Computed values

WMo₃S₂Se₆ [Pm, No. 6], substitutional tantalum impurity at the molybdenum site (site 2 of 3), 1 in 6 / mBEEF (remark: doubtful: the moment doesn't fit the electron count, so bands are partly filled on this k-mesh) / net spin magnetisation per cell: 0.648 Bohr magnetons / maximum local spin moment: 0.136 Bohr magnetons
manganese selenogallate [I4̄, No. 82], substitutional germanium impurity at the gallium site (site 2 of 2), 25% Ge / PBEsol / net spin magnetisation per cell: 9.083 Bohr magnetons / maximum local spin moment: 4.030 Bohr magnetons
KNaRu2O6 [C2/c], Li substituting for Na, 16.7% Li / r2SCAN (remark: not the ground state) / net spin magnetisation per cell: 12 Bohr magnetons / maximum local spin moment: 0.483 Bohr magnetons
ZrGe2N4 [R3m], Ga substituting for Ge (3-fold site), 1 in 8 / r2SCAN / net spin magnetisation per cell: 0.993 Bohr magnetons / maximum local spin moment: 0.070 Bohr magnetons
YInAl₆N₈ [Pm, No. 6], neutral nitrogen vacancy (site 2 of 8), 32-atom cell / r2SCAN / net spin magnetisation per cell: 1 Bohr magnetons / maximum local spin moment: 0.111 Bohr magnetons
K₃Ta₂FeO₉ [P3̄m1, No. 164], neutral iron-on-tantalum antisite defect, 30-atom cell / TM (remark: doubtful: the moment doesn't fit the electron count, so bands are partly filled on this k-mesh) / net spin magnetisation per cell: 12.82 Bohr magnetons / maximum local spin moment: 3.678 Bohr magnetons
silicon(IV) oxide [P1̄, No. 2], substitutional platinum impurity at the silicon site (site 1 of 2), 1 in 12 / r2SCAN / net spin magnetisation per cell: 2 Bohr magnetons
ScIn₂N₃ [Immm, No. 71], neutral scandium vacancy, 30-atom cell / r2SCAN / net spin magnetisation per cell: 2.998 Bohr magnetons / maximum local spin moment: 0.278 Bohr magnetons
alpha-plumbic oxide, substitutional zinc impurity at the lead site, 1 in 8 / r2SCAN / net spin magnetisation per cell: 2.031 Bohr magnetons / maximum local spin moment: 0.549 Bohr magnetons
Rb₂PdF₂Cl₂ [Pmm2, No. 25], neutral fluorine vacancy, 28-atom cell / LDA / net spin magnetisation per cell: 1 Bohr magnetons / maximum local spin moment: 0.624 Bohr magnetons
normal spinel magnesium aluminium oxide, substitutional platinum impurity at the magnesium site, 1 in 8 / PBEsol / net spin magnetisation per cell: 2 Bohr magnetons / maximum local spin moment: 1.053 Bohr magnetons
LiLa₂FeO₆ [R3̄, No. 148], substitutional silver impurity at the lithium site, 1 in 4 / BEEF-vdW (remark: not the ground state) / net spin magnetisation per cell: 12 Bohr magnetons / maximum local spin moment: 2.367 Bohr magnetons
Cs3NbO8 [I-42m], neutral F interstitial, 24-atom cell / r2SCAN / net spin magnetisation per cell: 1 Bohr magnetons / maximum local spin moment: 0.281 Bohr magnetons
Ba₂MgIrO₆ [Fm3̄m, No. 225], substitutional lithium impurity at the magnesium site, 1 in 4 / HSE06 (remark: not the ground state; doubtful: the cells may be in different spin or electronic states, so their differences needn't come from the stated change) / net spin magnetisation per cell: 5 Bohr magnetons
In₇N₂PAs₄ [Imm2, No. 44], neutral native phosphorus interstitial, 28-atom cell / r²SCAN+rVV10 / net spin magnetisation per cell: 0.965 Bohr magnetons / maximum local spin moment: 0.143 Bohr magnetons
MgZn₇S₄Se₄ [P3m1, No. 156], neutral lithium at an interstitial site, 48-atom cell / r²SCAN+D3(BJ) (remark: doubtful) / net spin magnetisation per cell: 0.000 Bohr magnetons / maximum local spin moment: 0.000 Bohr magnetons
orthorhombic copper metagermanate, substitutional nickel impurity at the copper site, 1 in 6 / r2SCAN (remark: not the ground state) / net spin magnetisation per cell: 7 Bohr magnetons / maximum local spin moment: 1.695 Bohr magnetons
GeSi₅ [P6̄m2, No. 187], substitutional gallium impurity at the silicon site (site 2 of 5), 1 in 40 / r²SCAN+rVV10 (remark: doubtful: the moment doesn't fit the electron count, so bands are partly filled on this k-mesh) / net spin magnetisation per cell: 0.523 Bohr magnetons / maximum local spin moment: 0.052 Bohr magnetons
Zn₂SiF₈ [C2/m, No. 12], substitutional sulfur impurity at the fluorine site (2-fold site), 1 in 24 / PBEsol / net spin magnetisation per cell: 1 Bohr magnetons / maximum local spin moment: 0.577 Bohr magnetons
RbSbS2 [P-1], As substituting for S (site 4 of 4), 1 in 16 / r2SCAN / net spin magnetisation per cell: 1 Bohr magnetons
ilmenite nickel titanium trioxide [R3̄, No. 148], substitutional gallium impurity at the titanium site, 1 in 8 / PBEsol (remark: not the ground state) / net spin magnetisation per cell: 15 Bohr magnetons / maximum local spin moment: 1.481 Bohr magnetons
MgCd2Zn3O6 [Pm], neutral Cd vacancy (site 2 of 2), 24-atom cell / r2SCAN / net spin magnetisation per cell: 2 Bohr magnetons / maximum local spin moment: 0.542 Bohr magnetons
Tl₂PdCl₃Br [Amm2, No. 38], substitutional tellurium impurity at the bromine site, 1 in 4 / PBEsol / net spin magnetisation per cell: 0.926 Bohr magnetons / maximum local spin moment: 0.264 Bohr magnetons
B20 ruthenium monosilicide, substitutional cobalt impurity at the silicon site, 1 in 16 / r2SCAN (remark: doubtful: the moment doesn't fit the electron count, so bands are partly filled on this k-mesh) / net spin magnetisation per cell: 4.472 Bohr magnetons / maximum local spin moment: 2.299 Bohr magnetons
BaBF₅ [Pmn2₁, No. 31], substitutional silicon impurity at the boron site, 1 in 4 / LDA / net spin magnetisation per cell: 1 Bohr magnetons / maximum local spin moment: 0.277 Bohr magnetons
In₃AlP₂Sb₂ [Fmm2, No. 42], neutral antimony vacancy, 32-atom cell / r2SCAN / net spin magnetisation per cell: 1 Bohr magnetons / maximum local spin moment: 0.165 Bohr magnetons
Mg₄CdZn₃O₈ [Pm, No. 6], neutral zinc vacancy (site 3 of 3), 32-atom cell / PBEsol / net spin magnetisation per cell: 2 Bohr magnetons / maximum local spin moment: 0.418 Bohr magnetons
Ca4TiN4 [P-1], Sc substituting for Ti, 1 in 4 / r²SCAN+rVV10 / net spin magnetisation per cell: 0.978 Bohr magnetons / maximum local spin moment: 0.160 Bohr magnetons
LiNb3O8 [Cm], Pb substituting for Li, 1 in 4 / DD-RSH-CAM (remark: doubtful) / net spin magnetisation per cell: 0.500 Bohr magnetons / maximum local spin moment: 0.076 Bohr magnetons
MgZnS2 [P-4m2], Sb substituting for S, 1 in 16 / LDA / net spin magnetisation per cell: 1 Bohr magnetons / maximum local spin moment: 0.676 Bohr magnetons
RbFeS2 [Immm], Mg substituting for Fe, 1 in 8 / r2SCAN / net spin magnetisation per cell: 4.001 Bohr magnetons / maximum local spin moment: 3.426 Bohr magnetons
K2WCl4Br2 [I4/m], Mo substituting for W, 1 in 4 / HSE06 / net spin magnetisation per cell: 8 Bohr magnetons / maximum local spin moment: 2.426 Bohr magnetons